formula & space group & method & result \\
\hline
CrAg2K3F9 & #164 & r²SCAN+U & states at the Fermi level per eV per atom of its element (Ag 4d) 0.87; states at the Fermi level per eV per atom of its element (Cr 3d) 0.041; states at the Fermi level per eV per atom of its element (F 2p) 0.11 \\
InCuLa & #189 & r2SCAN & states at the Fermi level per eV per atom of its element (La 5d) 0.86; states at the Fermi level per eV per atom of its element (La 4f) 0.066; states at the Fermi level per eV per atom of its element (Cu 3d) 0.069; states at the Fermi level per eV per atom of its element (In 5s) 0.022; states at the Fermi level per eV per atom of its element (In 5p) 0.40 \\
ordered TiGa0.5Al1.5 & #65 & r2SCAN & states at the Fermi level per eV per atom of its element (Ti 3d) 0.86; states at the Fermi level per eV per atom of its element (Ga 4s) 0.029; states at the Fermi level per eV per atom of its element (Ga 4p) 0.13; states at the Fermi level per eV per atom of its element (Al 3p) 0.12 \\
K2MgU2Se6 & C2/m & r²SCAN+rVV10 & states at the Fermi level per eV per atom of its element (U 6d) 0.057; states at the Fermi level per eV per atom of its element (U 5f) 1.06; states at the Fermi level per eV per atom of its element (Se 4p) 0.048 \\
GaPdZr & #194 & r2SCAN & states at the Fermi level per eV per atom of its element (Zr 4d) 0.70; states at the Fermi level per eV per atom of its element (Pd 4d) 0.20; states at the Fermi level per eV per atom of its element (Ga 4s) 0.034; states at the Fermi level per eV per atom of its element (Ga 4p) 0.39 \\
SnAuAs2 & #12 & r2SCAN & states at the Fermi level per eV per atom of its element (Au 5d) 0.11; states at the Fermi level per eV per atom of its element (Sn 5s) 0.049; states at the Fermi level per eV per atom of its element (Sn 5p) 0.63; states at the Fermi level per eV per atom of its element (As 4s) 0.028; states at the Fermi level per eV per atom of its element (As 4p) 0.11 \\
Li3Au3In2 & R3m & r2SCAN & states at the Fermi level per eV per atom of its element (Au 5d) 0.083; states at the Fermi level per eV per atom of its element (In 5s) 0.090; states at the Fermi level per eV per atom of its element (In 5p) 0.59 \\
RuCoLa2Si2 & #115 & r2SCAN & states at the Fermi level per eV per atom of its element (La 5d) 0.56; states at the Fermi level per eV per atom of its element (La 4f) 0.051; states at the Fermi level per eV per atom of its element (Co 3d) 0.22; states at the Fermi level per eV per atom of its element (Ru 4d) 0.26; states at the Fermi level per eV per atom of its element (Si 3p) 0.17 \\
PtIr2Mg6 & #164 & r2SCAN & states at the Fermi level per eV per atom of its element (Ir 5d) 0.21; states at the Fermi level per eV per atom of its element (Pt 5d) 0.066 \\
BePt2Fe & #123 & r2SCAN & states at the Fermi level per eV per atom of its element (Fe 3d) 0.64; states at the Fermi level per eV per atom of its element (Pt 5d) 0.18 \\
Pd2Y3La2 & #12 & r2SCAN & states at the Fermi level per eV per atom of its element (La 5d) 1.18; states at the Fermi level per eV per atom of its element (La 4f) 0.10; states at the Fermi level per eV per atom of its element (Y 4d) 0.82; states at the Fermi level per eV per atom of its element (Pd 4d) 0.10 \\
AlCo3 & #225 & r2SCAN & states at the Fermi level per eV per atom of its element (Co 3d) 0.77; states at the Fermi level per eV per atom of its element (Al 3p) 0.22 \\
AgPt2Mg5 & #55 & r2SCAN & states at the Fermi level per eV per atom of its element (Pt 5d) 0.16; states at the Fermi level per eV per atom of its element (Ag 4d) 0.031 \\
Sn2RuCoLa6 & #139 & r2SCAN & states at the Fermi level per eV per atom of its element (La 5d) 0.65; states at the Fermi level per eV per atom of its element (La 4f) 0.086; states at the Fermi level per eV per atom of its element (Co 3d) 0.19; states at the Fermi level per eV per atom of its element (Ru 4d) 0.27; states at the Fermi level per eV per atom of its element (Sn 5s) 0.006; states at the Fermi level per eV per atom of its element (Sn 5p) 0.15 \\
NiTi6P2 & #189 & r2SCAN & states at the Fermi level per eV per atom of its element (Ti 3d) 1.02; states at the Fermi level per eV per atom of its element (Ni 3d) 0.37; states at the Fermi level per eV per atom of its element (P 3p) 0.059 \\
Sn3ZnPd4Ca2 & #115 & r2SCAN & states at the Fermi level per eV per atom of its element (Ca 3d) 0.39; states at the Fermi level per eV per atom of its element (Pd 4d) 0.24; states at the Fermi level per eV per atom of its element (Zn 3d) 0.007; states at the Fermi level per eV per atom of its element (Sn 5s) 0.051; states at the Fermi level per eV per atom of its element (Sn 5p) 0.64 \\